HSE06 predicts that GeSi2 (space group I41/amd, #141) has a theoretical largest eigenvalue gap in the neighborhood of the Fermi level of 1.026 eV and a theoretical occupied-unoccupied gap of 1.026 eV.

LDA gives a 2D sheet of Pb2GeBr6 (space group P-31m, #162) (4 layers) an effective mass of electrons of 0.30 m0.